Computed values

Calculations on interstitial N in bixbyite In2O3 [Ia-3] (charge 0, spin 1/2, about C1 symmetry, nucleus: In with 5 O at 2.12 to 2.24 Å and 1 N at 2.16 Å, 2.16 Å from the atom with the most spin) with PBEsol on HSE06 geometries (remark: the isotropic part lacks core polarization) yield an isotropic ¹¹⁵In hyperfine coupling a of -41.8 MHz and an axial ¹¹⁵In hyperfine coupling b (A∥ = a + 2b) of 7.20 MHz.